Computed values

tetragonal GaCrMoTe₄ (#129) by r2SCAN+rVV10 (remark: the magnetic order is undecided) → largest local moment 3.44 μB, magnetisation μ_0M 0.00 T, magnitude of the spin polarisation P at the Fermi energy 0.00 %, ferromagnetic stabilization energy relative to the lowest competing magnetic order -1 meV per magnetic atom
tetragonal Co₂Pt₈Be₇Ga₃ (#123) by DFT-r2SCAN (remark: the magnetic order is undecided) → largest local moment 0.27 μB, magnetisation μ_0M 0.00 T, magnitude of the spin polarisation P at the Fermi energy 0.00 %, ferromagnetic stabilization energy relative to the lowest competing magnetic order -2 meV per magnetic atom
monoclinic LiCa₆Ni₃O₁₂ (#5) by DFT-r2SCAN → largest local moment 0.84 μB, magnetisation μ_0M 0.05 T, ferromagnetic stabilization energy relative to the lowest competing magnetic order 11 meV per magnetic atom
triclinic CaMnO(SeO₃) (#2) by r2SCAN+U → largest local moment 4.08 μB, magnetisation μ_0M 0.00 T, ferromagnetic stabilization energy relative to the lowest competing magnetic order -83 meV per magnetic atom
tetragonal NaMg₆NiO₈ (#139) by r2SCAN+U → largest local moment 0.98 μB, magnetisation μ_0M 0.08 T, ferromagnetic stabilization energy relative to the lowest competing magnetic order 5 meV per magnetic atom
La3NiBSe7 (P63) by DFT-r2SCAN → largest local moment 1.33 μB, magnetisation μ_0M 0.00 T, ferromagnetic stabilization energy relative to the lowest competing magnetic order -69 meV per magnetic atom
FeCrTi2Si2O10 (C2) by r2SCAN+U → largest local moment 3.52 μB, magnetisation μ_0M 0.00 T, ferromagnetic stabilization energy relative to the lowest competing magnetic order -81 meV per magnetic atom
orthorhombic MnCoB (#62) by DFT-r2SCAN → largest local moment 3.11 μB, magnetisation μ_0M 1.84 T, magnitude of the spin polarisation P at the Fermi energy 38 %, ferromagnetic stabilization energy relative to the lowest competing magnetic order 19 meV per magnetic atom
NiPdF4 (P21/c) by r2SCAN+U → largest local moment 1.74 μB, magnetisation μ_0M 0.00 T, ferromagnetic stabilization energy relative to the lowest competing magnetic order -33 meV per magnetic atom
trigonal Co₂Ga₃ (#164) by DFT-r2SCAN (remark: the magnetic order is undecided) → largest local moment 0.71 μB, magnetisation μ_0M 0.23 T, magnitude of the spin polarisation P at the Fermi energy 43 %, ferromagnetic stabilization energy relative to the lowest competing magnetic order 1 meV per magnetic atom
monoclinic W₄CrFePtCu (#11) by DFT-r2SCAN → largest local moment 3.30 μB, magnetisation μ_0M 0.20 T, magnitude of the spin polarisation P at the Fermi energy 19 %, ferromagnetic stabilization energy relative to the lowest competing magnetic order -113 meV per magnetic atom
Tb2FeGa8 (P4/mmm) by DFT-r2SCAN (remark: 4f moments left out) → largest local moment 2.06 μB, magnetisation μ_0M 0.00 T, magnitude of the spin polarisation P at the Fermi energy 0.00 %, ferromagnetic stabilization energy relative to the lowest competing magnetic order -171 meV per magnetic atom
trigonal LiMgCr₆GaC₃ (#149) by DFT-r2SCAN → largest local moment 2.09 μB, magnetisation μ_0M 0.00 T, magnitude of the spin polarisation P at the Fermi energy 0.00 %, ferromagnetic stabilization energy relative to the lowest competing magnetic order -96 meV per magnetic atom
orthorhombic Yb₂MoN₄ (#62) by DFT-r2SCAN (remark: the magnetic order is undecided) → largest local moment 0.83 μB, magnetisation μ_0M 0.00 T, ferromagnetic stabilization energy relative to the lowest competing magnetic order -1 meV per magnetic atom
orthorhombic MgW₂O₆ (#31) by r2SCAN+U → largest local moment 0.40 μB, magnetisation μ_0M 0.00 T
triclinic NaCaY₂Mn₂Zr₂O₁₂ (#1) by DFT-r2SCAN → largest local moment 3.09 μB, magnetisation μ_0M 0.35 T, magnitude of the spin polarisation P at the Fermi energy 100 %, ferromagnetic stabilization energy relative to the lowest competing magnetic order 37.6 meV per magnetic atom
orthorhombic MnFeTe₂ (#51) by r2SCAN+rVV10 → largest local moment 4.29 μB, magnetisation μ_0M 0.00 T, ferromagnetic stabilization energy relative to the lowest competing magnetic order -149 meV per magnetic atom
triclinic Sr₆Nb₄O₁₅ (#2) by DFT-r2SCAN (remark: the magnetic order is undecided) → largest local moment 0.28 μB, magnetisation μ_0M 0.07 T, magnitude of the spin polarisation P at the Fermi energy 46 %, ferromagnetic stabilization energy relative to the lowest competing magnetic order 2.2 meV per magnetic atom
Mg3VN2Se2 (P21/m) by r2SCAN+rVV10 → largest local moment 0.54 μB, magnetisation μ_0M 0.00 T
trigonal Ti₃Nb₂Mn₆Sn (#164) by DFT-r2SCAN (remark: the magnetic order is undecided) → largest local moment 2.90 μB, magnetisation μ_0M 0.00 T, magnitude of the spin polarisation P at the Fermi energy 0.00 %
orthorhombic NiGaO₃ (#74) by r2SCAN+U → largest local moment 1.34 μB, magnetisation μ_0M 0.23 T, magnitude of the spin polarisation P at the Fermi energy 100 %, ferromagnetic stabilization energy relative to the lowest competing magnetic order 5 meV per magnetic atom
MgFeAg2 (P4/mmm) by DFT-r2SCAN (remark: the magnetic order is undecided) → largest local moment 2.91 μB, magnetisation μ_0M 0.48 T, magnitude of the spin polarisation P at the Fermi energy 30 %, ferromagnetic stabilization energy relative to the lowest competing magnetic order 0.0 meV per magnetic atom
CuRuO2 (P21/m) by r2SCAN+U → largest local moment 0.64 μB, magnetisation μ_0M 0.00 T, ferromagnetic stabilization energy relative to the lowest competing magnetic order -1 meV per magnetic atom
hexagonal Ta₂Fe₃Co (#194) by DFT-r2SCAN → largest local moment 2.48 μB, magnetisation μ_0M 1.19 T, magnitude of the spin polarisation P at the Fermi energy 3 %, ferromagnetic stabilization energy relative to the lowest competing magnetic order 9 meV per magnetic atom
Y7Ge (P63/mmc) by DFT-r2SCAN (remark: the magnetic order is undecided) → largest local moment 0.37 μB, magnetisation μ_0M 0.06 T, magnitude of the spin polarisation P at the Fermi energy 0.00 %, ferromagnetic stabilization energy relative to the lowest competing magnetic order -1 meV per magnetic atom
Na2Mn(SO4)2·2H2O (P21/c) by r2SCAN+U → largest local moment 4.27 μB, magnetisation μ_0M 0.00 T, ferromagnetic stabilization energy relative to the lowest competing magnetic order -2 meV per magnetic atom
monoclinic BaYNiO₄ (#14) by r2SCAN+U (remark: the magnetic order is undecided) → largest local moment 0.89 μB, magnetisation μ_0M 0.11 T, ferromagnetic stabilization energy relative to the lowest competing magnetic order 0.0 meV per magnetic atom
rhombohedral La₄Ti₂ReO₁₂ (#148) by DFT-HSE06 → largest local moment 1.40 μB, magnetisation μ_0M 0.00 T, ferromagnetic stabilization energy relative to the lowest competing magnetic order -15 meV per magnetic atom
FeCo2Cu (P4/nmm) by DFT-r2SCAN → largest local moment 2.97 μB, magnetisation μ_0M 1.66 T, magnitude of the spin polarisation P at the Fermi energy 49 %, ferromagnetic stabilization energy relative to the lowest competing magnetic order 12 meV per magnetic atom
tetragonal TiTcO₄ (#113) by r2SCAN+U → largest local moment 1.59 μB, magnetisation μ_0M 0.00 T, ferromagnetic stabilization energy relative to the lowest competing magnetic order -106 meV per magnetic atom
orthorhombic CaY₂Fe₃C₆ (#38) by DFT-r2SCAN → largest local moment 1.75 μB, magnetisation μ_0M 0.00 T, magnitude of the spin polarisation P at the Fermi energy 0.00 %, ferromagnetic stabilization energy relative to the lowest competing magnetic order -6.5 meV per magnetic atom
Mn2Fe5GaN8 (Cm) by DFT-r2SCAN → largest local moment 3.18 μB, magnetisation μ_0M 0.20 T, magnitude of the spin polarisation P at the Fermi energy 98 %